Computed values

When the aqueous cleavage of the Si-O bond of Si(OCH3)2(CH2OC(O)(C(CH3)(=CH2)))-OCH3 by acid hydrolysis with H3O⁺ (3 further explicit waters, etchant at 1 mol/L, associative path) is calculated with ωB97M-V/C-PCM//B3LYP-D4 (remark: this method missed its lab check; probably too high, as the hydronium must stay beside the bond), the Gibbs energy of the reactant complex relative to the separated reactants (25 °C) is 17.3 kJ/mol, the Gibbs energy of the first transition state relative to the separated reactants (Si-O forms and H transfer, 25 °C) is 64.9 kJ/mol, the Gibbs energy of the first intermediate relative to the separated reactants (adduct, 25 °C) is 52.9 kJ/mol, the Gibbs energy of the second intermediate relative to the separated reactants (adduct, 25 °C) is 52.2 kJ/mol, the Gibbs energy of the second transition state relative to the separated reactants (Si-O breaks and H transfer, 25 °C) is 64.8 kJ/mol and the Gibbs energy of the product complex relative to the separated reactants (25 °C) is 12.2 kJ/mol. We ran ωB97M-V/C-PCM//B3LYP-D4 on the aqueous cleavage of the Si-O bond of Si(OSi(OH)3)F2-OSi(OH)3 (a cluster model of SiO2) by water (3 further explicit waters, in pure water, associative path) (remark: this method missed its lab check) and found that its Gibbs energy of the reactant complex relative to the separated reactants (25 °C) is 2.8 kJ/mol, its Gibbs energy of the first transition state relative to the separated reactants (Si-O forms, 25 °C) is 21.2 kJ/mol, its Gibbs energy of the first intermediate relative to the separated reactants (adduct, 25 °C) is 23.0 kJ/mol, its Gibbs energy of the second intermediate relative to the separated reactants (adduct, 25 °C) is 43.7 kJ/mol, its Gibbs energy of the third transition state relative to the separated reactants (Si-O breaks and H transfer, 25 °C) is 47.7 kJ/mol and its Gibbs energy of the product complex relative to the separated reactants (25 °C) is 16.4 kJ/mol. When the aqueous scission of the silicon–oxygen bond in Si(OH)2F-OSiH3 (a molecular model for SiO2) by H3PO4 in the presence of H3O⁺ (1 M pre-complexed etchant, +3 explicit H2O, associative route) is calculated with r2SCAN-D4/SMD//B3LYP-D4 (remark: this method missed its lab check), the Gibbs energy of the reactant complex relative to the separated reactants (25 °C) is 16.5 kJ/mol, the Gibbs energy of the first transition state relative to the separated reactants (Si-O forms, 25 °C) is 39.6 kJ/mol, the Gibbs energy of the first intermediate relative to the separated reactants (adduct, 25 °C) is 18.6 kJ/mol, the Gibbs energy of the second intermediate relative to the separated reactants (adduct, 25 °C) is 56.4 kJ/mol and the Gibbs energy of the product complex relative to the separated reactants (25 °C) is 22.7 kJ/mol. When the aqueous cleavage of the Si-O bond of Si(CH(CH3)2)(OH)2-OSiH3 (a cluster model of a low-k film or a silane's monolayer) by HF2⁻ (associative pathway, 3 additional explicit waters, etchant concentration 1 mol/L) is calculated with LC-ωPBE-D3(BJ)/SMD//B3LYP-D4 (remark: this method missed its lab check), the Gibbs energy of the reactant complex relative to the separated reactants (25 °C) is 18.3 kJ/mol, the Gibbs energy of the first transition state relative to the separated reactants (Si-F forms, 25 °C) is 72.4 kJ/mol, the Gibbs energy of the intermediate relative to the separated reactants (adduct, 25 °C) is 59.1 kJ/mol, the Gibbs energy of the second transition state relative to the separated reactants (Si-O breaks and H transfer, 25 °C) is 63.4 kJ/mol and the Gibbs energy of the product complex relative to the separated reactants (25 °C) is 23.7 kJ/mol. When the reaction of aqueous HF with GeH(SiH3)2-H (a cluster model of SiGe) that breaks the Ge-H bond (reactants plus 3 explicit H2O, etchant conc. 1 M, direct non-adduct route) is calculated with ωB97M-V/C-PCM//B3LYP-D4 (remark: this method missed its lab check), the Gibbs energy of the reactant complex relative to the separated reactants (25 °C) is 39.7 kJ/mol, the Gibbs energy of the transition state relative to the separated reactants (Ge-F forms, Ge-H breaks and 4 H transfers, 25 °C) is 155.6 kJ/mol and the Gibbs energy of the product complex relative to the separated reactants (25 °C) is 21.7 kJ/mol. When HF2⁻-mediated Ge–Si bond breaking with NH4⁺ participation in the SiGe model compound GeH2(SiH3)-SiH3 in water (direct mechanism with no adduct intermediate, 3 additional explicit waters, preformed etchant complex at 1 mol/L) is calculated with LC-ωPBE-D3(BJ)/SMD//B3LYP-D4 (remark: this method missed its lab check), the Gibbs energy of the reactant complex relative to the separated reactants (25 °C) is 23.1 kJ/mol, the Gibbs energy of the transition state relative to the separated reactants (Ge-F forms, Ge-Si breaks and H transfer, 25 °C) is 175.3 kJ/mol and the Gibbs energy of the product complex relative to the separated reactants (25 °C) is 33.7 kJ/mol. We ran ωB97M-V/SMD//B3LYP-D4 on the aqueous cleavage of the Hf-O bond of Hf(OH)3-OZr(OH)3 (a cluster model of doped or mixed HfO2) by water (hydrolysis in pure H₂O, 3 explicit waters in addition to the reactants) (remark: this method missed its lab check; includes the metal's uptake of water; the metal may hold too few waters; forms with a further bridge, which can be much lower, were left out) and found that its Gibbs energy of the reactant complex relative to the separated reactants (25 °C) is -80.1 kJ/mol, its Gibbs energy of the transition state relative to the separated reactants (Hf-O breaks, 25 °C) is -20.3 kJ/mol and its Gibbs energy of the product complex relative to the separated reactants (25 °C) is -25.6 kJ/mol. When the aqueous oxidation of the Si-Ge bond of Si(GeH3)(OH)2-GeH3 (a cluster model of SiGe) by peracetic acid with HF (3 extra waters included explicitly, relative to the preassociated etchant at 1 M, multistep oxidation path) is calculated with LC-ωPBE-D3(BJ)/SMD//B3LYP-D4 (remark: this method missed its lab check), the Gibbs energy of the reactant complex relative to the separated reactants (25 °C) is 10.8 kJ/mol, the Gibbs energy of the first transition state relative to the separated reactants (Si-O forms and H transfer, 25 °C) is 69.7 kJ/mol, the Gibbs energy of the intermediate relative to the separated reactants (adduct, 25 °C) is 56.4 kJ/mol, the Gibbs energy of the second transition state relative to the separated reactants (Ge-O forms, Si-Ge breaks and O-O breaks, 25 °C) is 97.2 kJ/mol and the Gibbs energy of the product complex relative to the separated reactants (25 °C) is -468.9 kJ/mol. When the aqueous cleavage of the Si-C bond of Si(CH2SiH3)F2-CH2SiH3 (a cluster model of SiC or SiCO) by HF2⁻ (3 further explicit waters, etchant at 1 mol/L, associative path) is calculated with PBE0-D3(BJ)/SMD//B3LYP-D4 (remark: this method missed its lab check), the Gibbs energy of the reactant complex relative to the separated reactants (25 °C) is 29.8 kJ/mol, the Gibbs energy of the first transition state relative to the separated reactants (Si-F forms, 25 °C) is 49.6 kJ/mol, the Gibbs energy of the intermediate relative to the separated reactants (adduct, 25 °C) is 34.1 kJ/mol, the Gibbs energy of the second transition state relative to the separated reactants (Si-C breaks and H transfer, 25 °C) is 145.2 kJ/mol and the Gibbs energy of the product complex relative to the separated reactants (25 °C) is -72.8 kJ/mol. When the aqueous cleavage of the Ga-N bond of GaCl2(H2O)-NH2 (a cluster model of GaN) by HBr (3 further explicit waters, etchant at 1 mol/L, its parts already together, a path on which the metal first binds the new group) is calculated with LC-ωPBE-D3(BJ)/SMD//B3LYP-D4 (remark: this method missed its lab check; includes the metal's uptake of water; the metal may hold too few waters), the Gibbs energy of the reactant complex relative to the separated reactants (25 °C) is -7.0 kJ/mol, the Gibbs energy of the first transition state relative to the separated reactants (Ga-Br forms, 25 °C) is 24.9 kJ/mol, the Gibbs energy of the intermediate relative to the separated reactants (with the bond whole and a new group other than water on the metal, 25 °C) is -7.4 kJ/mol, the Gibbs energy of the second transition state relative to the separated reactants (Ga-N breaks and H transfer, 25 °C) is 48.0 kJ/mol and the Gibbs energy of the product complex relative to the separated reactants (25 °C) is -23.9 kJ/mol. When the aqueous reaction Si(NHSiH3)2(NH2)-NHSiH3 + OH⁻ (Si–N scission, SiN_x cluster model) (associative pathway, 3 additional explicit waters, etchant concentration 1 mol/L) is calculated with ωB97M-V/SMD//B3LYP-D4 (remark: this method missed its lab check), the Gibbs energy of the reactant complex relative to the separated reactants (25 °C) is 30.8 kJ/mol, the Gibbs energy of the first transition state relative to the separated reactants (Si-O forms, 25 °C) is 53.8 kJ/mol, the Gibbs energy of the first intermediate relative to the separated reactants (adduct, 25 °C) is 29.2 kJ/mol, the Gibbs energy of the second transition state relative to the separated reactants (H transfer, 25 °C) is 55.1 kJ/mol, the Gibbs energy of the second intermediate relative to the separated reactants (adduct, 25 °C) is 49.3 kJ/mol and the Gibbs energy of the product complex relative to the separated reactants (25 °C) is -27.3 kJ/mol. When HF2⁻-mediated Ge–Ge scission of Ge(SiH3)2(OH)-GeH3 (a cluster representing SiGe) in aqueous medium (reactants plus 3 explicit H2O, etchant conc. 1 M, direct non-adduct route) is calculated with LC-ωPBE-D3(BJ)/SMD//B3LYP-D4 (remark: this method missed its lab check), the Gibbs energy of the reactant complex relative to the separated reactants (25 °C) is 21.7 kJ/mol, the Gibbs energy of the first transition state relative to the separated reactants (Ge-F forms and Ge-Ge breaks, 25 °C) is 145.0 kJ/mol, the Gibbs energy of the first intermediate relative to the separated reactants (with the bond broken and a new group on the center, 25 °C) is 138.8 kJ/mol, the Gibbs energy of the second transition state relative to the separated reactants (Ge-F forms and 2 H transfers, 25 °C) is 156.8 kJ/mol, the Gibbs energy of the second intermediate relative to the separated reactants (with the bond broken and a new group on the center, 25 °C) is 150.3 kJ/mol and the Gibbs energy of the product complex relative to the separated reactants (25 °C) is 18.2 kJ/mol. When the aqueous reaction in which H2O2 oxidizes the germanium cluster model Ge(GeH3)(OH)2-H at its Ge–H bond (3 extra explicit waters, c(etchant) = 1 mol/L, oxidation in one step) is calculated with LC-ωPBE-D3(BJ)/SMD//B3LYP-D4 (remark: this method missed its lab check), the Gibbs energy of the reactant complex relative to the separated reactants (25 °C) is 19.9 kJ/mol, the Gibbs energy of the transition state relative to the separated reactants (Ge-O forms, H-O forms, Ge-H breaks, O-O breaks and 4 H transfers, 25 °C) is 188.0 kJ/mol and the Gibbs energy of the product complex relative to the separated reactants (25 °C) is -360.9 kJ/mol. When the aqueous cleavage of the Si-O bond of Si(OSiH3)2(CH3)-OSiH3 (a cluster model of a low-k organosilicate) by H3PO4 (3 further explicit waters, etchant at 1 mol/L, associative path) is calculated with PBE0-D3(BJ)/SMD//B3LYP-D4 (remark: this method missed its lab check), the Gibbs energy of the reactant complex relative to the separated reactants (25 °C) is 24.0 kJ/mol, the Gibbs energy of the intermediate relative to the separated reactants (adduct, 25 °C) is 87.6 kJ/mol, the Gibbs energy of the second transition state relative to the separated reactants (Si-O breaks and H transfer, 25 °C) is 87.5 kJ/mol and the Gibbs energy of the product complex relative to the separated reactants (25 °C) is 17.3 kJ/mol. We ran ωB97M-V/C-PCM//B3LYP-D4 on water attack on cluster-modeled TiO2 (Ti(OH)3-OTi(OH)3) with Ti-O bond rupture in aqueous solution (hydrolysis in pure H₂O, 3 explicit waters in addition to the reactants) (remark: this method missed its lab check; includes the metal's uptake of water; the metal may hold too few waters; forms with a further bridge, which can be much lower, were left out) and found that its Gibbs energy of the reactant complex relative to the separated reactants (25 °C) is 3.8 kJ/mol, its Gibbs energy of the transition state relative to the separated reactants (Ti-O breaks, 25 °C) is 38.3 kJ/mol and its Gibbs energy of the product complex relative to the separated reactants (25 °C) is 40.0 kJ/mol. We ran LC-ωPBE-D3(BJ)/SMD//B3LYP-D4 on Ge-O bond breaking by H2O, with assistance from NH3, in the water-solvated Ge(OH)3-OGe(OH)3 cluster model of GeO2 (associative pathway, 3 additional explicit waters, etchant concentration 1 mol/L) (remark: this method missed its lab check) and found that its Gibbs energy of the reactant complex relative to the separated reactants (25 °C) is 8.2 kJ/mol, its Gibbs energy of the first transition state relative to the separated reactants (Ge-O forms and H transfer, 25 °C) is 26.5 kJ/mol, its Gibbs energy of the intermediate relative to the separated reactants (adduct, 25 °C) is 7.6 kJ/mol, its Gibbs energy of the second transition state relative to the separated reactants (Ge-O breaks, 25 °C) is 36.0 kJ/mol and its Gibbs energy of the product complex relative to the separated reactants (25 °C) is 17.5 kJ/mol. We ran r2SCAN-D4/SMD//B3LYP-D4 on the aqueous cleavage of the Si-F bond of SiF3-F by NH3 (3 further explicit waters, etchant at 1 mol/L, associative path) (remark: this method missed its lab check) and found that its Gibbs energy of the reactant complex relative to the separated reactants (25 °C) is 28.7 kJ/mol, its Gibbs energy of the first intermediate relative to the separated reactants (adduct, 25 °C) is -67.4 kJ/mol, its Gibbs energy of the second transition state relative to the separated reactants (2 H transfers, 25 °C) is -25.5 kJ/mol, its Gibbs energy of the second intermediate relative to the separated reactants (adduct, 25 °C) is -19.5 kJ/mol, its Gibbs energy of the third transition state relative to the separated reactants (Si-N forms, 25 °C) is 6.4 kJ/mol and its Gibbs energy of the third intermediate relative to the separated reactants (adduct, 25 °C) is -53.4 kJ/mol. We ran DLPNO-CCSD(T)/CBS//B3LYP-D4 plus ωB97M-V/SMD solvation on the aqueous cleavage of the Si-O bond of Si(OH)3-OH by H2F3⁻ (3 further explicit waters, etchant at 1 mol/L, associative path) (remark: this method missed its lab check) and found that its Gibbs energy of the reactant complex relative to the separated reactants (25 °C) is 24.0 kJ/mol, its Gibbs energy of the first transition state relative to the separated reactants (Si-F forms and H transfer, 25 °C) is 48.3 kJ/mol, its Gibbs energy of the intermediate relative to the separated reactants (adduct, 25 °C) is 13.7 kJ/mol, its Gibbs energy of the second transition state relative to the separated reactants (Si-O breaks, 25 °C) is 20.2 kJ/mol and its Gibbs energy of the product complex relative to the separated reactants (25 °C) is -13.4 kJ/mol. We ran PBE0-D3(BJ)/SMD//B3LYP-D4 on the aqueous cleavage of the Si-N bond of Si(NHSiH3)3-NH2 (a cluster model of silicon nitride) by H2F3⁻ (3 further explicit waters, etchant at 1 mol/L, associative path) (remark: this method missed its lab check) and found that its Gibbs energy of the reactant complex relative to the separated reactants (25 °C) is -3.7 kJ/mol, its Gibbs energy of the first transition state relative to the separated reactants (Si-F forms, 25 °C) is 27.2 kJ/mol, its Gibbs energy of the intermediate relative to the separated reactants (adduct, 25 °C) is -34.5 kJ/mol, its Gibbs energy of the second transition state relative to the separated reactants (Si-N breaks and H transfer, 25 °C) is -6.6 kJ/mol and its Gibbs energy of the product complex relative to the separated reactants (25 °C) is -68.0 kJ/mol. When the H2O2-induced oxidation in water of the Ge–Si linkage in a Ge(GeH3)2(OH)–SiH3 cluster representing SiGe (1 M etchant, +3 explicit H2O, multi-step oxidation) is calculated with LC-ωPBE-D3(BJ)/SMD//B3LYP-D4 (remark: this method missed its lab check), the Gibbs energy of the reactant complex relative to the separated reactants (25 °C) is 21.5 kJ/mol, the Gibbs energy of the first transition state relative to the separated reactants (Si-O forms and 2 H transfers, 25 °C) is 85.2 kJ/mol, the Gibbs energy of the intermediate relative to the separated reactants (with the bond whole, 25 °C) is 73.3 kJ/mol, the Gibbs energy of the second transition state relative to the separated reactants (Ge-O forms, Ge-Si breaks, O-O breaks and 2 H transfers, 25 °C) is 125.6 kJ/mol and the Gibbs energy of the product complex relative to the separated reactants (25 °C) is -422.7 kJ/mol. When the aqueous cleavage of the Ge-Ge bond of Ge(GeH3)(OH)2-GeH3 (a cluster model of germanium) by HCl (3 further explicit waters, etchant at 1 mol/L, its parts already together, direct path with no adduct) is calculated with PBE0-D3(BJ)/SMD//B3LYP-D4 (remark: this method missed its lab check), the Gibbs energy of the reactant complex relative to the separated reactants (25 °C) is 1.6 kJ/mol, the Gibbs energy of the first transition state relative to the separated reactants (Ge-Cl forms and Ge-Ge breaks, 25 °C) is 122.7 kJ/mol, the Gibbs energy of the intermediate relative to the separated reactants (with the bond broken and a new group on the center, 25 °C) is 116.5 kJ/mol and the Gibbs energy of the product complex relative to the separated reactants (25 °C) is -0.7 kJ/mol. We ran LC-ωPBE-D3(BJ)/SMD//B3LYP-D4 on aqueous-phase Si–F scission of SiH3-F by the OH⁻ ion (associative pathway, 3 additional explicit waters, etchant concentration 1 mol/L) (remark: this method missed its lab check) and found that its Gibbs energy of the reactant complex relative to the separated reactants (25 °C) is 33.1 kJ/mol, its Gibbs energy of the intermediate relative to the separated reactants (adduct, 25 °C) is -19.8 kJ/mol, its Gibbs energy of the second transition state relative to the separated reactants (Si-F breaks, 25 °C) is -5.4 kJ/mol and its Gibbs energy of the product complex relative to the separated reactants (25 °C) is -32.2 kJ/mol. When the acid hydrolysis of the Si–C bond in Si(OH)2F-CH2SiH3 (a cluster model of SiC or SiCO) by H3O⁺ in aqueous solution (reactants plus 3 explicit H2O, etchant conc. 1 M, direct non-adduct route) is calculated with DLPNO-CCSD(T)/CBS//B3LYP-D4 plus ωB97M-V/SMD solvation (remark: this method missed its lab check; probably too high, as the hydronium must stay beside the bond), the Gibbs energy of the reactant complex relative to the separated reactants (25 °C) is 34.9 kJ/mol, the Gibbs energy of the first transition state relative to the separated reactants (H transfer, 25 °C) is 178.1 kJ/mol, the Gibbs energy of the intermediate relative to the separated reactants (with the bond whole, 25 °C) is 166.4 kJ/mol and the Gibbs energy of the product complex relative to the separated reactants (25 °C) is -29.3 kJ/mol. When the aqueous cleavage of the Si-F bond of Si(OSiH3)3-F (a cluster model of fluorinated SiO2) by H3PO4 (associative pathway, 3 additional explicit waters, etchant concentration 1 mol/L) is calculated with ωB97M-V/SMD//B3LYP-D4 (remark: this method missed its lab check), the Gibbs energy of the reactant complex relative to the separated reactants (25 °C) is 29.5 kJ/mol, the Gibbs energy of the intermediate relative to the separated reactants (adduct, 25 °C) is 50.3 kJ/mol, the Gibbs energy of the second transition state relative to the separated reactants (Si-F breaks and H transfer, 25 °C) is 73.0 kJ/mol and the Gibbs energy of the product complex relative to the separated reactants (25 °C) is 44.5 kJ/mol. When Si–O bond cleavage in Si(OSiH3)2F-OSiH3 (a cluster model of SiO2) by NH3 in aqueous solution (associative pathway, 3 additional explicit waters, etchant concentration 1 mol/L) is calculated with ωB97M-V/SMD//B3LYP-D4 (remark: this method missed its lab check), the Gibbs energy of the reactant complex relative to the separated reactants (25 °C) is 32.3 kJ/mol, the Gibbs energy of the first transition state relative to the separated reactants (Si-N forms, 25 °C) is 56.5 kJ/mol, the Gibbs energy of the first intermediate relative to the separated reactants (adduct, 25 °C) is 25.8 kJ/mol, the Gibbs energy of the second transition state relative to the separated reactants (Si-O forms, 25 °C) is 57.6 kJ/mol, the Gibbs energy of the second intermediate relative to the separated reactants (adduct, 25 °C) is 43.5 kJ/mol and the Gibbs energy of the third transition state relative to the separated reactants (3 H transfers, 25 °C) is 78.5 kJ/mol. When the aqueous cleavage of the Ti-N bond of Ti(NH2)3-NHTi(NH2)3 (a cluster model of a nitrogen-rich nitride of Ti) by HCl (direct mechanism with no adduct intermediate, 3 additional explicit waters, preformed etchant complex at 1 mol/L) is calculated with ωB97M-V/C-PCM//B3LYP-D4 (remark: this method missed its lab check; includes the metal's uptake of water; the metal may hold too few waters; forms with a further bridge, which can be much lower, were left out), the Gibbs energy of the reactant complex relative to the separated reactants (25 °C) is -289.0 kJ/mol, the Gibbs energy of the transition state relative to the separated reactants (Ti-Cl forms and Ti-N breaks, 25 °C) is -227.5 kJ/mol and the Gibbs energy of the product complex relative to the separated reactants (25 °C) is -278.0 kJ/mol. When the SiF-Si + OH⁻ reaction in water (Si–Si cleavage below the dimer, H-capped Si9 cluster of Si(100)) (associative pathway, 3 additional explicit waters, etchant concentration 1 mol/L) is calculated with r2SCAN-D4/SMD//B3LYP-D4 (remark: this method missed its lab check), the Gibbs energy of the reactant complex relative to the separated reactants (25 °C) is 32.4 kJ/mol, the Gibbs energy of the first transition state relative to the separated reactants (Si-O forms and H transfer, 25 °C) is 33.2 kJ/mol, the Gibbs energy of the first intermediate relative to the separated reactants (adduct, 25 °C) is -22.7 kJ/mol, the Gibbs energy of the second transition state relative to the separated reactants (Si-Si breaks, 25 °C) is 3.1 kJ/mol, the Gibbs energy of the second intermediate relative to the separated reactants (with the bond broken and a new group on the center, 25 °C) is -11.9 kJ/mol and the Gibbs energy of the third transition state relative to the separated reactants (H transfer, 25 °C) is -11.2 kJ/mol. When Al–N bond cleavage in Al(OH)2(H2O)-NHAl(OH)2(H2O) (a cluster model of AlN) by HCl in aqueous solution (1 M pre-complexed etchant, +3 explicit H2O, new metal-ligand bond forms first) is calculated with ωB97M-V/SMD//B3LYP-D4 (remark: this method missed its lab check; includes the metal's uptake of water; the metal may hold too few waters; forms with a further bridge, which can be much lower, were left out), the Gibbs energy of the reactant complex relative to the separated reactants (25 °C) is -37.0 kJ/mol, the Gibbs energy of the first transition state relative to the separated reactants (Al-Cl forms, 25 °C) is -8.8 kJ/mol, the Gibbs energy of the intermediate relative to the separated reactants (with the bond whole and a new group other than water on the metal, 25 °C) is -20.0 kJ/mol, the Gibbs energy of the second transition state relative to the separated reactants (Al-N breaks, 25 °C) is 17.0 kJ/mol and the Gibbs energy of the product complex relative to the separated reactants (25 °C) is -61.8 kJ/mol. We ran ωB97M-V/C-PCM//B3LYP-D4 on aqueous-phase Si–H bond breaking induced by HF2⁻ in the SiH(GeH3)2–H cluster representing SiGe (associative pathway, 3 additional explicit waters, etchant concentration 1 mol/L) (remark: this method missed its lab check) and found that its Gibbs energy of the reactant complex relative to the separated reactants (25 °C) is 40.7 kJ/mol, its Gibbs energy of the first transition state relative to the separated reactants (Si-F forms, 25 °C) is 55.7 kJ/mol, its Gibbs energy of the intermediate relative to the separated reactants (adduct, 25 °C) is 51.2 kJ/mol, its Gibbs energy of the second transition state relative to the separated reactants (Si-H breaks and H transfer, 25 °C) is 82.5 kJ/mol and its Gibbs energy of the product complex relative to the separated reactants (25 °C) is -47.4 kJ/mol. When Si–O bond cleavage in Si(OSiH3)F2-OSiH3 (a cluster model of SiO2) by NH2O⁻ in aqueous solution (associative pathway, 3 additional explicit waters, etchant concentration 1 mol/L) is calculated with LC-ωPBE-D3(BJ)/SMD//B3LYP-D4 (remark: this method missed its lab check), the Gibbs energy of the reactant complex relative to the separated reactants (25 °C) is 28.7 kJ/mol, the Gibbs energy of the first transition state relative to the separated reactants (Si-O forms and H transfer, 25 °C) is 31.7 kJ/mol, the Gibbs energy of the first intermediate relative to the separated reactants (adduct, 25 °C) is -59.2 kJ/mol, the Gibbs energy of the second transition state relative to the separated reactants (Si-O forms, 25 °C) is -15.9 kJ/mol, the Gibbs energy of the second intermediate relative to the separated reactants (adduct, 25 °C) is -40.2 kJ/mol and the Gibbs energy of the third transition state relative to the separated reactants (Si-O breaks, 25 °C) is 8.1 kJ/mol. When acid hydrolysis of the Ge–Te bond in the GeTe cluster model GeH2(OH)-TeGeH3 by aqueous H3O⁺ (reactants plus 3 explicit H2O, etchant conc. 1 M, direct non-adduct route) is calculated with ωB97M-V/SMD//B3LYP-D4 (remark: this method missed its lab check; probably too high, as the hydronium must stay beside the bond), the Gibbs energy of the reactant complex relative to the separated reactants (25 °C) is 22.1 kJ/mol, the Gibbs energy of the first transition state relative to the separated reactants (3 H transfers, 25 °C) is 106.5 kJ/mol, the Gibbs energy of the intermediate relative to the separated reactants (with the bond whole, 25 °C) is 93.2 kJ/mol, the Gibbs energy of the second transition state relative to the separated reactants (Ge-O forms and Ge-Te breaks, 25 °C) is 98.0 kJ/mol and the Gibbs energy of the product complex relative to the separated reactants (25 °C) is 55.5 kJ/mol. When the Ge(GeH3)2(OH)-GeH3 + H2O2 reaction in water (Ge–Ge bond oxidation, Ge cluster model) (3 extra explicit waters, c(etchant) = 1 mol/L, oxidation in one step) is calculated with LC-ωPBE-D3(BJ)/SMD//B3LYP-D4 (remark: this method missed its lab check), the Gibbs energy of the reactant complex relative to the separated reactants (25 °C) is 22.9 kJ/mol, the Gibbs energy of the transition state relative to the separated reactants (2 Ge-O bonds form, Ge-Ge breaks, O-O breaks and 2 H transfers, 25 °C) is 189.4 kJ/mol and the Gibbs energy of the product complex relative to the separated reactants (25 °C) is -348.7 kJ/mol.